DFT results

DFT (r2SCAN) gives an In atom (bonded to 6 O; 3.87 Å from the defect) at an O vacancy (charge +2; the missing O was bonded to 1 In, 1 Ga and 2 Zn; nearest metals Zn at 2.1 Å, Zn at 2.3 Å, In at 2.5 Å, Zn at 3.0 Å and Ga at 3.1 Å) in a-InGaZnO4 obtained at a quenching rate of 3 K ps⁻¹ (remark: such values missed their lab check, which had only other elements; a learned potential made the glass; includes a lasting rearrangement of the glass) a C_Q (e²qQ/h) of ¹¹⁵In of 213 MHz and an electric-field-gradient (EFG) asymmetry η of 0.18.